## SrUO4 (R-3m)
BEEF-vdW results
ρ: 7.58 g/cm³

## Zr5RuSb2 (I4/mcm)
r2SCAN+rVV10 results
ρ: 7.74 g/cm³
ΔE vs. competing phases: 78 meV atom⁻¹
crystal binding energy relative to isolated atoms: 5.95 eV per atom
DOS at E_F: 0.96 per eV per atom

## ordered Na0.5Li0.5Au2 (No. 216)
r²SCAN results
ρ: 11.52 g/cm³
ΔE vs. competing phases: 49 meV atom⁻¹
crystal binding energy relative to isolated atoms: 3.08 eV per atom
DOS at E_F: 0.26 per eV per atom

## RbCuTe (No. 62)
r2SCAN+rVV10 results
ρ: 4.57 g/cm³
ΔE vs. competing phases: 40 meV atom⁻¹
crystal binding energy relative to isolated atoms: 3.14 eV per atom

## TiGeTe6 (No. 12)
r2SCAN+D4 results
ρ: 6.10 g/cm³
ΔE vs. competing phases: -13 meV atom⁻¹
lab value: TiGeTe6 (monoclinic): density = 6.39 g/cm³ (single crystal, 113 K, X-ray density)

## NdYSbTe3 (No. 129)
r2SCAN+rVV10 results
ρ: 6.97 g/cm³
ΔE vs. competing phases: 45 meV atom⁻¹
DOS at E_F: 0.16 per eV per atom

## Lu3GaZr2F20 (No. 5)
r²SCAN results
ρ: 4.95 g/cm³
ΔE vs. competing phases: 39 meV atom⁻¹
crystal binding energy relative to isolated atoms: 5.71 eV per atom

## Mg2Pt (I4/mcm)
GGA-PBEsol results
ρ: 7.25 g/cm³
DOS at E_F: 0.26 per eV per atom

## Rb3P4F3 (P2/m)
r2SCAN+rVV10 results
ρ: 3.72 g/cm³
ΔE vs. competing phases: 58 meV atom⁻¹
crystal binding energy relative to isolated atoms: 3.63 eV per atom

## tantalum dioxide (TaO2) (No. 20)
r2SCAN+rVV10 results
ρ: 10.04 g/cm³
crystal binding energy relative to isolated atoms: 7.52 eV per atom
DOS at E_F: 0.197 per eV per atom
lab value: TaO2 (phase not stated): density = 10 g/cm³ (tetragonal)

## Rb2ZnTiO4 (P21)
r²SCAN results
ρ: 4.22 g/cm³
ΔE vs. competing phases: 5 meV atom⁻¹
crystal binding energy relative to isolated atoms: 4.75 eV per atom

## sodium stannite (Na2SnO2) (No. 19)
r2SCAN+rVV10 results
ρ: 4.09 g/cm³
ΔE vs. competing phases: 52 meV atom⁻¹
crystal binding energy relative to isolated atoms: 3.87 eV per atom

## SrLa3Si4 (No. 38)
r²SCAN results
ρ: 4.85 g/cm³
crystal binding energy relative to isolated atoms: 4.76 eV per atom

## Li9Y (No. 166)
r²SCAN results
ρ: 1.08 g/cm³
ΔE vs. competing phases: 59 meV atom⁻¹
crystal binding energy relative to isolated atoms: 1.77 eV per atom
DOS at E_F: 0.54 per eV per atom

## NiSbTe (No. 156)
r²SCAN results
ρ: 7.43 g/cm³
ΔE vs. competing phases: 47 meV atom⁻¹
crystal binding energy relative to isolated atoms: 3.34 eV per atom
DOS at E_F: 0.36 per eV per atom

## aluminum oxide chloride (AlOCl) (No. 59)
vdW-DF3-opt2 results
ρ: 2.93 g/cm³
ΔE vs. competing phases: 4 meV atom⁻¹
lab value: density = 2.6 g/cm³ (powder, X-ray density, X-ray diffraction)

## AuAlSiSe4 (I-4)
r²SCAN results
ρ: 5.56 g/cm³
ΔE vs. competing phases: 63 meV atom⁻¹
crystal binding energy relative to isolated atoms: 3.67 eV per atom

## K4CuO2I (No. 40)
r²SCAN results
ρ: 2.82 g/cm³
ΔE vs. competing phases: 76 meV atom⁻¹
crystal binding energy relative to isolated atoms: 3.03 eV per atom

## LiYbSb (No. 62)
r²SCAN results
ρ: 7.06 g/cm³
ΔE vs. competing phases: -67 meV atom⁻¹
crystal binding energy relative to isolated atoms: 3.10 eV per atom
DOS at E_F: 0.26 per eV per atom

## phosphorus oxynitride (PON) (No. 9)
r²SCAN results
ρ: 2.69 g/cm³
ΔE vs. competing phases: -53 meV atom⁻¹
crystal binding energy relative to isolated atoms: 4.95 eV per atom

## LiBi2Sb (No. 123)
r2SCAN+rVV10 results
ρ: 8.24 g/cm³
ΔE vs. competing phases: 120 meV atom⁻¹
crystal binding energy relative to isolated atoms: 2.51 eV per atom
DOS at E_F: 0.42 per eV per atom

## NaGa5Ti2O12 (Pbam)
r²SCAN results
ρ: 4.99 g/cm³
ΔE vs. competing phases: -3 meV atom⁻¹
crystal binding energy relative to isolated atoms: 5.40 eV per atom

## RbReO2Cl4 (No. 1), spin-paired calculation
r2SCAN+rVV10 results
ρ: 3.78 g/cm³
crystal binding energy relative to isolated atoms: 3.92 eV per atom

## Li3NbS4 (No. 221)
r²SCAN results
ρ: 3.22 g/cm³
ΔE vs. competing phases: 258 meV atom⁻¹
crystal binding energy relative to isolated atoms: 3.97 eV per atom
DOS at E_F: 0.38 per eV per atom
lab value: Li3NbS4 (rock salt): density = 2.92 g/cm³ (powder, mechanochemically prepared, may contain amorphous phase, gas pycnometry)